{"compound": "Ta₁₀CoIr", "space_group": "C2/m", "method": "r2SCAN", "net magnetic moment μ [μ_B/atom]": 0.07}
{"compound": "ZrFeRhGa", "space_group": "F-43m", "system": "+0.75% biaxial strain in the (001) plane", "method": "r2SCAN", "frequency of the lowest Γ-point optical mode (negative values denote imaginary frequencies) [cm⁻¹]": 184.4}
{"compound": "Sc₄Ga₂CN", "space_group": "P3̄m1", "method": "PET-MAD-S 1.6 (machine-learned potential)", "formation energy from the elements [eV atom⁻¹]": -1.01}
{"compound": "NaGaVO₄", "space_group": "I4̄", "method": "MACE-MPA-0 (machine-learned potential)", "second-order elastic constant C44 [GPa]": 23.39, "Poisson's ratio from the Hill-averaged bulk and shear moduli": 0.316, "longitudinal sound velocity v_l (polycrystalline) [km s⁻¹]": 4.685, "polycrystalline shear wave velocity [km s⁻¹]": 2.428, "θ_D from elastic constants [K]": 321.2}